Compound; Space group; Case; Functional; Remark; Result
Ru; P6₃/mmc, #194; ordered alloy formed by replacing 1 out of every 16 Ru atoms with Pt, neutral Ru15Pt cell of symmetry P-6m2, in tension along [0001], other stresses relaxed; r2SCAN; -; "d(Ru–Ru) (most elongated Ru–Ru bond, tensile strain ε = 0%) 2.642 Å; d(Ru–Ru) (most elongated Ru–Ru bond, tensile strain ε = 1%) 2.656 Å; d(Ru–Ru) (most elongated Ru–Ru bond, tensile strain ε = 2.5%) 2.677 Å; d(Ru–Ru) (most elongated Ru–Ru bond, tensile strain ε = 5%) 2.713 Å; d(Ru–Ru) (most elongated Ru–Ru bond, tensile strain ε = 7.5%) 2.753 Å; d(Ru–Ru) (most elongated Ru–Ru bond, tensile strain ε = 8.8%) 2.805 Å"
RuSi; Pm-3m, #221; in tension along [210], other stresses relaxed; r2SCAN; past the first instability in r2SCAN; "d(Ru–Ru) (most elongated Ru–Ru bond, tensile strain ε = 21.2%) 3.357 Å; d(Ru–Ru) (most elongated Ru–Ru bond, tensile strain ε = 22.5%) 3.412 Å"